Calculated properties

Q: What does HSE06 ΔSCF on r²SCAN geometries give for an interstitial gold atom in zinc-blende GaAs (space group F-43m) (charge +1, atom: As with 4 Ga at 2.45 to 2.67 Å and 1 Au at 2.55 Å, 2.5 Å from the defect) (remark: such values missed their lab check; one k-point can split like atoms by about 0.3 eV)?
A: The As 3d XPS chemical shift relative to the defect-free host is 0.28 eV.

Q: What does optB88-vdW//rev-vdW-DF2 give for the dissociation of adsorbed CH3OH into adsorbed CH3 and adsorbed OH on Ir(111) bearing 1.9 acetylacetonate ligands per nm² (1.61 nm² cell, acac: acetylacetonate) (remark: not checked against measurements)?
A: The reaction energy for separately adsorbed reactants and products is -0.14 eV.

Task: estimate the HSE06 result for Ca on Al's site next to S on N's site in wurtzite AlN (space group P63mc) (in its lowest form at each charge) (remark: not checked against measurements).
Answer: lowest principal value of the force dipole tensor at defect charge q = 0 (positive when it dilates the crystal) 24.8 eV, median of the three elastic dipole tensor eigenvalues for the defect with charge 0 (positive when the crystal tends to expand) 35.8 eV and maximum eigenvalue of the elastic dipole tensor Pij for q = 0 (positive = expansive) 35.8 eV

Q: What does r2SCAN give for interstitial C near the interface of amorphous SiO2 on amorphous InGaZnO4 (1.4 Å into the amorphous InGaZnO4 from interface 2, bonded to 1 Ga + 2 O at charge +2, bonded to 2 O + 1 Zn at charge 0) (remark: one site in one model; one charge is only metastable; the glass itself may hold the carrier; includes a wider rearrangement of the stack; not converged with the cell's size; the same calculation in HSE06 missed its lab check)?
A: The trap energy ET − EV for the +2/+1 transition, with respect to the a-InGaZnO4 valence band is 2.16 eV.

Q: What does HSE06 give for magnesium-site platinum in ordered Mg0.5Zn0.5O (space group Pmc2_1) (ordered structure, atoms exchanged with the bulk elements) (remark: a hybrid suits this metal reservoir poorly; not checked against measurements)?
A: The formation energy (charge -2, Fermi level at VBM) is 14.17 eV.

Task: estimate the rev-vdW-DF2 result for the reaction Co(tmeda)Cl2* → Co(tmeda)Cl* + Cl* on Co/Si-terminated CoSi(100) precovered with 2.6 N(CH3)2 per nm² (1.56 nm² cell, tmeda: tetramethylethylenediamine) (remark: this method missed its lab check on clean surfaces' barriers; no saddle was found on the path).
Answer: difference in the proposed energy profile's maximum, precovered minus clean surface, with the gas phase as energy zero 1.55 eV

Task: estimate the HSE06 result for zirconium-site aluminum adjacent to zirconium-site germanium in baddeleyite (ZrO2) (ground-state structure at each charge state q) (remark: not checked against measurements).
Answer: lowest eigenvalue of the elastic dipole tensor in charge state -1, with the Fermi level at the VBM (positive for lattice expansion) -19.0 eV, middle eigenvalue of the elastic dipole tensor, charge state -1, EF at the valence band maximum (positive for lattice expansion) -9.6 eV and maximum eigenvalue of the elastic dipole tensor Pij for q = -1 and EF = E_VBM (positive = expansive) -1.5 eV

Task: estimate the HSE06 on r²SCAN geometries result for an O atom (bonded to 1 In and 2 Ga; 2.55 Å from the defect) at an O vacancy holding one H (charge -1; as H on metal; the missing O was bonded to 3 Ga; nearest metals Ga at 1.6 Å, Ga at 1.7 Å, Ga at 2.1 Å, Ga at 3.4 Å and Ga at 3.5 Å) in amorphous In-Ga-Zn oxide (In:Ga:Zn = 1:4:1) (remark: such values missed their lab check; a learned potential made the glass; metals trap two of the electrons, and in HSE06 such forms are almost never as stable as charge +1).
Answer: ¹⁷O quadrupole coupling C_Q (eQV_zz/h) 3.87 MHz

Q: What does r²SCAN+rVV10 give for the reaction C=C + HBr → C(Br)-CH of one molecule with one C=C bond in hydrogenated a-C containing 36 atom % H (C96H54 supercell) (at one 1.35 Å bond picked for a low transition state, with the attacked C bonded to 1 H and 2 C, and the double bond's other C to 1 H and 2 C at angles of 118° and 125° to the bond, at the transition state) (remark: the glass is a bond-switching model; the highest of 2 saddles)?
A: The imag. freq. (rest of host fixed) is 26 1/cm, the distance from the attacked C to the double bond's other C is 1.50 Å, the C–Br distance (attacked atom to the molecule's Br) is 3.24 angstrom, the separation of the migrating hydrogen from the molecule-derived bromine is 3.43 angstrom and the distance from the double bond's other C to the transferred H is 1.09 Å.

Task: estimate the PBEsol ΔSCF on HSE06+D3(BJ) geometries result for a Se atom (bonded to 3 W at 2.49 to 2.50 Å; 3.5 Å from the defect's centre; 1.4 Å into the monolayer WSe2 from the other interface) at a Se vacancy (charge 0; 1.6 Å into the monolayer WSe2 from the interface) in a stack of a-HfO2/ML-WSe2 (remark: atoms' shifts narrowly missed their lab check; one small model of the interface).
Answer: chemical shift of the Se 3d line relative to its mean in defect-free monolayer WSe2 -0.13 eV, initial-state part of the Se 3d shift (relative to the mean line inside the monolayer WSe2 without the defect) -0.13 eV and final-state (screening) part of the Se 3d shift (relative to the mean line inside the monolayer WSe2 without the defect) 0.00 eV

Task: estimate the rev-vdW-DF2//r²SCAN+rVV10 result for a neutral Sb atom on N's site in clean InN(0001)-(2×2) surface with In adatoms (A = 1.30 nm² per surface cell) (remark: r2SCAN+rVV10 missed its lab check; includes a rearrangement of the surface; its electronic state is in doubt).
Answer: ΔE_seg from layer 6 to layer 2, negative when the atom prefers layer 2 -2.07 eV and layer-6-to-layer-4 segregation energy, negative values favour segregation -0.56 eV

Task: estimate the transition-state theory on rev-vdW-DF2 on r²SCAN+rVV10 geometries result for one Kr atom in amorphous ZrSiO4 (remark: not checked against measurements; a learned potential made the glass; uncertain by an order of magnitude or more; a real film may be far more permeable; in some cells what the saddle joins is unconfirmed).
Answer: log10 P (P in mol m⁻¹ s⁻¹ Pa⁻¹, dilute gas, 25 °C, median of 5 cells) -70.1, log10 P (P in mol m⁻¹ s⁻¹ Pa⁻¹, dilute gas, 200 °C, median of 5 cells) -49.5, log10 P (P in mol m⁻¹ s⁻¹ Pa⁻¹, dilute gas, 400 °C, median of 5 cells) -39.1 and log10 P (P in mol m⁻¹ s⁻¹ Pa⁻¹, dilute gas, 900 °C, median of 5 cells) -28.6

Q: What does DLPNO-CCSD(T)/CBS//B3LYP-D4 plus ωB97M-V/SMD solvation give for Si–F bond cleavage in Si(OH)3-F by H2O in aqueous solution (alternative associative route rather than the lowest found, in neat water with 2 additional explicit waters) (remark: this method missed its lab check)?
A: The Gibbs free energy barrier at 25 °C (largest rise from the reactants or any preceding minimum) is 95.3 kJ/mol.

Task: estimate the RPBE on r²SCAN geometries result for carbon-site manganese in ZrC (space group Fm-3m) (chemical-potential range limited by precipitation of the pure elements or by vacancies forming spontaneously, without other compounds as competing phases) (remark: not checked against measurements).
Answer: defect formation energy of dissolved Mn, Zr-rich chemical potentials, bulk Mn reference 4.69 eV and defect formation energy of dissolved Mn, C-rich chemical potentials, bulk Mn reference 5.57 eV

Q: What does HSE06 give for an interstitial C atom close to the interface between SiO2 and 4H-SiC(1-100) (depth 6.2 Å in 4H-SiC (interface 2), coordination 1C+2Si for q = +2, 4Si for q = -2) (remark: one site in one model; its depth differs with its charge; this method missed its lab check)?
A: The C-13 Fermi-contact coupling constant of the atom with the highest spin density, charge state -1 is 43.7 MHz.

Task: estimate the LAK on r²SCAN geometries result for an O atom (bonded to 2 Ga and 1 Zn at 1.80 to 2.01 Å) in gallium zinc oxide (amorphous, 1 Ga per 2 Zn) (defect-free quenched configuration #4) (remark: such values missed their lab check; a learned potential made the glass; the sign means little, as η is near 1).
Answer: ¹⁷O quadrupole coupling C_Q (eQV_zz/h) -4.44 MHz

Q: What does PBE0-D3(BJ)/SMD//B3LYP-D4 with 12 explicit outer waters give for the aqueous equilibrium [Ce(C2H5NO2)(OH)(H2O)5]³⁺ + C2H4NO2⁻ ⇌ [Ce(C2H5NO2)2(OH)2(H2O)4]²⁺ (ligand, in any protonation state: glycinate) (remark: the same calculation in ωB97M-V/SMD missed its lab check; the method's mean absolute error on like measurements is 3.3 log units)?
A: The lg K for complex formation at 25 °C is 8.1.

Task: estimate the LAK on r²SCAN geometries result for Ti-doped ZnO (P63mc, 1.39% of Zn sites substituted, 5.9×10²⁰ cm⁻³) (periodic neutral impurities, r2SCAN lattice of the undoped host, spin-orbit coupling neglected) (remark: the same calculation in HSE06 missed its lab check).
Answer: Drude effective mass in the c direction of the dopant-free host with the same number of electrons in rigid bands 0.458 m0 and optical effective mass normal to c of the undoped host at the same electron density in the rigid-band approximation 0.475 m0

Task: estimate the harmonic transition-state theory on rev-vdW-DF2 result for the reaction Rh(EtCp)(chd)* → Rh(chd)* + (EtCp)* on Rh(211) (chd: 1,3-cyclohexadiene) (remark: this method missed its lab check on barriers; an adsorbate's ring lies on the surface, and has nearly left its metal; DFT didn't follow the whole path; the saddle is mainly another motion than the bond's breaking).
Answer: log10(kf/s⁻¹) at 200 °C 11.6, log10(kf/s⁻¹) at 300 °C 11.9 and log10(kf/s⁻¹) at 400 °C 12.1

Task: estimate the HSE06 on r²SCAN geometries result for an In atom (with a share of the trapped electrons; neighbours O at 2.13, 2.14, 2.15 and 2.33 Å; nearest metal In at 2.74 Å; 4.39 Å from the defect) at interstitial H (charge -1; as a hydroxyl; nearest metals Ga at 2.4 Å, In at 2.6 Å, In at 2.7 Å, In at 2.7 Å and In at 3.2 Å) in a-In–Ga–Zn–O with cation ratio In:Ga:Zn = 10:1:1 (remark: such values missed their lab check, which had only other elements; a learned potential made the glass; metals trap two of the electrons, and in HSE06 such forms are almost never as stable as charge +1; includes a lasting rearrangement of the glass).
Answer: ¹¹⁵In quadrupole coupling C_Q (eQV_zz/h) -179 MHz and asymmetry ηQ of the quadrupole coupling tensor 0.46

Q: What does r²SCAN on r²SCAN+rVV10 geometries give for a surface Ti atom (bonded to 5 O, and to N of the adsorbate; 1.6 Å below the adsorbate-free surface's top heavy atom) beside intact adsorbed trisilylamine on hydroxylated anatase TiO2(001), with 4.7 terminal OH per nm² (coverage 0.78 per nm²) (remark: the real surface's full reconstruction is left out)?
A: The atoms-in-molecules (AIM) charge on Ti in the ground state is 2.31 e and the Bader atomic charge q(Ti) in the core-hole final state, hole charge counted is 2.10 e.

Q: What does HSE06 give for a Ga dangling bond (backed by three As) with Si in place of the Ga near the interface of Al2O3 on In0.5Ga0.5As(110) (1.1 Å from interface 1 into the In0.5Ga0.5As, whose upper (110) face abuts Al2O3) (remark: one site in one model; one charge is only metastable; this method missed its lab check)?
A: The energy of the +2/+1 transition level relative to the valence-band edge of In0.5Ga0.5As is -0.01 eV.

Q: What does r²SCAN with semicore states give for a Ga atom (bonded to 5 O at 1.84 to 2.08 Å) in indium gallium oxide (amorphous, 1 In per 5 Ga) (defect-free quenched configuration #7) (remark: such values missed their lab check; a learned potential made the glass; the sign means little, as η is near 1)?
A: The ⁷¹Ga quadrupolar coupling constant C_Q is -23.2 MHz.

Task: estimate the HSE06+D3(BJ) result for a Se vacancy with added F near the interface of h-BN on monolayer WSe2 (1L-WSe2 side of interface 1, defect-interface separation 1.6 Å) (remark: one site in one model).
Answer: net spin moment of the cell at charge -1 0.00 μB, d_min of the F atom (bond to W, q = -1) 2.170 angstrom and IAO-based partial atomic charge on F at total charge -1 -0.55 e

Q: What does r2SCAN give for hafnium-site tin adjacent to hafnium-site yttrium in monoclinic HfO2 (in the q = -1 charge state) (remark: such values missed their lab check)?
A: The O 1s initial-state CLS (binding-energy scale, perfect-crystal reference) of one atom at a distance of 0.8 Å from the defect centre is -0.37 eV, the O 1s initial-state CLS (binding-energy scale, perfect-crystal reference) of one atom at a distance of 2.3 Å from the defect centre is -0.11 eV, the O 1s initial-state CLS (binding-energy scale, perfect-crystal reference) of one atom at a distance of 2.4 Å from the defect centre is -0.03 eV, the O 1s initial-state CLS (binding-energy scale, perfect-crystal reference) of one atom at a distance of 2.5 Å from the defect centre is -0.40 eV, the oxygen 1s initial-state core-level shift (CLS) in binding energy with respect to the pristine crystal, for the one atom with the lower value among 2 inequivalent types 3.0 Å from the center of the defect is -0.60 eV and the initial-state O 1s core-level binding energy shift relative to the pristine crystal for an atom 3.0 Å from the defect center (higher value of 2 inequivalent site types at that distance) is -0.32 eV.

Q: What does r²SCAN with semicore states give for an O atom (bonded to 1 In, 1 Ga and 1 Zn at 1.82 to 2.13 Å) in a-In–Ga–Zn–O with cation ratio In:Ga:Zn = 2:3:1 (defect-free quenched configuration #5) (remark: such values missed their lab check; a learned potential made the glass)?
A: The ¹⁷O quadrupole coupling C_Q (eQV_zz/h) is -4.17 MHz.

Task: estimate the HSE06 on r²SCAN geometries result for a Ga atom (bonded to 4 O; 3.59 Å from the defect) at an O vacancy (charge 0; the missing O was bonded to 2 Ga and 1 Zn; nearest metals Ga at 1.7 Å, Zn at 1.9 Å, Ga at 2.9 Å, Ga at 3.0 Å and Ga at 3.6 Å) in gallium zinc oxide (amorphous, 1 Ga per 1 Zn) (remark: such values missed their lab check; a learned potential made the glass; includes a lasting rearrangement of the glass).
Answer: ⁷¹Ga quadrupolar coupling constant C_Q -19.5 MHz

Task: estimate the r2SCAN result for a Ga atom (bonded to 4 O and 1 H; to 4 O without the defect; 1.87 Å from the defect) at interstitial H (charge -1; as H on metal; nearest metals Ga at 1.7 Å, Ga at 1.9 Å, Ga at 2.7 Å, Ga at 3.3 Å and Ga at 3.4 Å) in gallium zinc oxide (amorphous, 5 Ga per 1 Zn) (remark: such values missed their lab check; a learned potential made the glass; usually not the lowest form at this charge).
Answer: ⁷¹Ga quadrupolar coupling constant C_Q 15.2 MHz and asymmetry ηQ of the quadrupole coupling tensor 0.64

Q: What does r2SCAN give for N on S's site next to a vacancy of S in 2H-WS2 (space group P63/mmc) (2H polytype, at the measured lattice, charge +1, C3v symmetry, local vibrational mode: the highest of 2, 2-fold degenerate)?
A: The harmonic vibrational wavenumber is 745 1/cm, the harmonic mode frequency computed with fewer finite displacements for comparison across exchange-correlation functionals is 747 1/cm and the harmonic wavenumber after ¹⁴N → ¹⁵N isotopic substitution at the defect N atom is 721 1/cm.

Q: What does r²SCAN+rVV10 give for the reaction Si-O + NH3 → Si-NH2 + H-O of one molecule with one Si-O bond in a-SiO2 after densification (attack on Si bonded to 4 O, cleaving one typical 1.62 Å bond to O that bridges 2 Si at 137°) (remark: the glass is a bond-switching model; other bonds change too)?
A: The ZPE correction to the energy of the unreacted molecule next to the bond (relative to the free gas and bare glass) is 0.20 eV.

Q: What does RPBE ΔSCF on r²SCAN+rVV10 geometries give for an I atom (bonded to Hf, and to Ta of the surface; one of 4 alike) of intact adsorbed HfI4 on bare cubic TaN(100), distorted (coverage 0.65 per nm²) (remark: its lab check passed, but had no case like this; the thin slab distorts; the surface is metastable, as it has a lower form; the slab is probably too thin, so it may be 0.4 eV off)?
A: The I 3d5/2 core-level binding energy (CLBE, Fermi-level reference, aligned to one measured peak) is 620.45 eV.

Task: estimate the PBEsol result for perovskite BaTiO3:Ca,Hf (2 Ca_Ba + 2 Hf_Ti per 8 f.u.) (SG Cm, 1 SQS, stress = 0, pseudocubic a ≤ b ≤ c) (remark: the same calculation in r2SCAN+rVV10 missed its lab check; the cell is polar, so this may be a frozen ferroelectric's response; its symmetry isn't settled).
Answer: soft-mode frequency along the a axis 171 1/cm, soft-mode frequency along the b axis 171 1/cm, c-axis soft-mode frequency 144 1/cm, soft-mode fraction of the ionic dielectric tensor component ε_ion,aa 0.22, ratio of the soft-mode dielectric strength to the ionic permittivity along b 0.22 and fraction of the c-axis ionic permittivity due to the soft mode 0.16